DFT results

K2LiPbBr5 (Cmc21); r²SCAN+rVV10; calculated least direct gap 3.41 eV; calculated band gap with spin-orbit coupling 2.81 eV